DFT results

Calculations on the band of the symmetric Hf-O stretch of O bonded to two Hf (mixed with the symmetric Hf-O stretch of OH bonded to two Hf; one mode per cell) at the reacting site after the step Hf-O-H* + HfCl4 → Hf-O-HfCl3* + HCl (earlier: HfCl4 binds at O-H and loses Cl as HCl, then H2O replaces the grafted group's Cl with OH, releasing HCl (three times)) on α-cristobalite SiO₂(101) surface with 4.9 single silanol groups per nm² (cell area 1.6 nm²) with r2SCAN+rVV10 (remark: the product may have lower forms; less sure, as it couples to atoms that were held) yield an assigned motion's contribution to the vibrational band of 55 %.